DFT results

Q: What does r²SCAN+rVV10 give for a film of P4₂/mnm GeO₂(110) on Pm3̄m RbAu(110)?
A: The work of separation per unit area is 0.59 J m-2, the shortest nearest-neighbor distance across the interface is 2.75 Å and the interfacial dipole is 2.53 eV.

Task: estimate the r²SCAN+rVV10 result for Fm-3m CsF(100) on Ia-3 Y2O3(110).
Answer: work of separation per unit area 0.80 J m-2, shortest nearest-neighbor distance across the interface 2.22 Å and interfacial dipole -1.42 eV